Calculated properties

At the HSE06 hybrid DFT level, tetragonal LaAg2Al2 (I4/mmm) shows a volume of 21.6 Å³ per atom.
At the DFT (PBEsol) level, tetragonal Al2BAs3 (I-4m2) (biaxial ε∥ = -1.5%, (001) plane) shows a theoretical band gap of 0.66 eV.
According to MS1, La3CuAl3Si2 (P-62m) has a density of states within about 0.2 eV of the Fermi level of 0.494 states/eV per atom.
According to r2SCAN meta-GGA, hexagonal HfRhP (P-62m) (at the lattice parameters of TaRhP) has a resistivity at 300 K of 144.2 μΩ cm.
According to SevenNet-0 (machine-learned potential), hexagonal Ba2HgAuAs2 (P-6m2) has a volume of 29.9 Å³ per atom.
At the DFT (PBEsol) level, LiCuInAlS4 (I-4) shows an elastic constant C33 of 87.57 GPa, an elastic constant C44 of 30.98 GPa, a highest zone-centre vibration of the computed cell of 423.0 cm⁻¹, a Poisson's ratio (Hill average) of 0.326, a longitudinal speed of sound in a polycrystal of 5.128 km/s and a transverse speed of sound in a polycrystal of 2.609 km/s.
At the DFT-LDA level, hexagonal MgV4InN2 (P-6m2) shows a density of states within about 0.2 eV of the Fermi level of 0.759 states/eV per atom.
According to r²SCAN+SOC, MgV4AlC2 (P-6m2) has a volume of 12.5 Å³ per atom.
According to DFT (PBEsol), HfGe2 (Cmcm) has a lowest optical phonon at the zone centre (negative if imaginary) of 79.07 cm⁻¹.
According to DFT (PBEsol), KAlSi (P63/mmc) (remark: doubtful) has a static permittivity of 18.2.
At the vdW-DF3-opt1 level, tetragonal ZnAg (P4/nmm) shows a density of states within about 0.2 eV of the Fermi level of 0.254 states/eV per atom.
According to DFT (PBEsol), rhombohedral RaNiBr6 (R-3m) has an elastic constant C33 of 57.34 GPa, an elastic constant C44 of 9.23 GPa, a Poisson's ratio (Hill average) of 0.330, a longitudinal speed of sound in a polycrystal of 2.594 km/s, a transverse speed of sound in a polycrystal of 1.307 km/s and an elastic Debye temperature of 143.7 K.
According to DFT (PBEsol), LiPS (P21/m) has an energy of formation of -0.66 eV per atom.
According to MS-PBEl, cubic V3In (Pm-3n) has a net moment of 0.46 μB per atom.
According to PET-OMat-S (machine-learned potential), L12 Pt3In (uniaxial [001] strain of +3.6%) has a lowest optical phonon at the zone centre (negative if imaginary) of 86.12 cm⁻¹.
At the DFT (PBEsol) level, orthorhombic RaMg2S2O (Immm) shows a transverse speed of sound in a polycrystal of 2.647 km/s and an elastic Debye temperature of 320.4 K.
At the MACE-MPA-0 (machine-learned potential) level, Rb2MgI2Cl2 (I4/mmm) shows an energy of formation of -1.68 eV per atom.
According to r2SCAN meta-GGA, rhombohedral BaLa2TiO6 (R3) (remark: without LO-TO splitting) has a top optical phonon of 608 cm⁻¹.
At the DFT (PBEsol) level, GeSi3 (Cm) shows a volume of 20.6 Å³ per atom.
At the DFT-LDA level, hexagonal YPdP (P63/mmc) (biaxial ε∥ = +1%, (0001) plane) shows a volume of 18.0 Å³ per atom.
According to DFT (PBEsol), rhombohedral NiCN2 (R-3m) (-4.5% biaxial (0001) strain at constant perpendicular cell length) has a net moment of 0.00 μB per atom.
According to r²SCAN+rVV10, Ca2HfZrSbP3 (Pm) has a density of states within about 0.2 eV of the Fermi level of 0.141 states/eV per atom.
At the PET-OMAD-S (machine-learned potential) level, HfZrAsN (R3m) shows a highest zone-centre vibration of the computed cell of 478.7 cm⁻¹.
According to Tersoff (force field), ZnO (F-43m) (-1.2% uniaxial strain along [001]) has an energy relative to the unstrained cell of 0.474 meV/atom and a uniaxial stress, positive in tension of -0.987 GPa.
At the r2SCAN meta-GGA level, MgAgAs-type TiPtGe (uniaxial ε_[001] = +2%, ε⊥ = 0) (remark: without LO-TO splitting) shows a top optical phonon of 241 cm⁻¹.
At the LDA (VWN) level, hexagonal Cd2TaAlB8 (P6/mmm) shows a density of states within about 0.4 eV of the Fermi level of 0.198 states/eV per atom.
According to DFT (PBEsol), rhombohedral Cd2Mg3S2Te3 (R3m) (biaxial ε∥ = -1%, (0001) plane) has an energy relative to the unstrained cell of 1.377 meV/atom and a mean in-plane stress, positive in tension of -0.754 GPa.
According to r2SCAN meta-GGA, trigonal Rb2LiAlH6 (P-3m1) has a mean electronic relative permittivity of 2.934, a long-wavelength refractive index (mean over directions) of 1.713 and a birefringence (extraordinary less ordinary index) of 0.029.
According to DFT (PBEsol), tetragonal Ti3Pt2Si (P4/mmm) has a density of states within about 0.2 eV of the Fermi level of 0.883 states/eV per atom, a shear modulus (Hill average) of 84.47 GPa, a Young's modulus (Hill average) of 221.2 GPa, an elastic constant C11 of 330.0 GPa, an elastic constant C12 of 102.1 GPa and an elastic constant C13 of 137.5 GPa.
At the HSE06 hybrid DFT level, monoclinic Cd2Hg2SeSTe2 (Pm) shows a theoretical band gap of 0.55 eV.
According to HSE06 hybrid DFT, rhombohedral BaNiSi2 (R3m) has an energy of formation of -0.48 eV per atom.
At the HSE06 hybrid DFT level, tetragonal SrMoO4 (I41/amd) shows a theoretical band gap of 5.43 eV.